Calculations on Sr2Cu2SiGe3 in Pm with PET-MAD-S 1.6 (machine-learned potential) (remark: doubtful: this method may have relaxed the cell to another structure than the given one) yield an E_mix (ref. SrCuSi2 and SrCuGe2, both Cmcm) of 8.988 meV/atom.
Calculations on monoclinic Ti2ZrMoSe6S2 in C2 with PET-OMat-S (machine-learned potential) (remark: doubtful: it includes the strain energy of another functional's geometry) yield a formation energy from the elements of -1.01 eV per atom.
With HSE06, we obtain for the (100) surface of tetragonal WRu3 in I4/mmm (film thickness 5.7 Å) a calculated E_g of 0.00 eV.
With r2SCAN, we obtain for Sn substituting for Ga (site 8 of 8) in Ga4As3Sb in P1 (1 in 16) an a-axis lattice constant of 4.115 angstrom, a unit-cell edge length b of 7.150 angstrom, a cell length c of 14.08 angstrom, an average bond length at the dopant site (4 nearest neighbors) of 2.672 angstrom and a relative change in volume per atom of 2.292 %.